Calculations on NiPd3Au2Zn2 in Fmmm with WC (remark: doubtful: it includes the strain energy of another functional's geometry) yield a Ni2AuZn–Pd2AuZn mixing energy (P4/mmm endmembers as reference) of 17.69 meV atom⁻¹.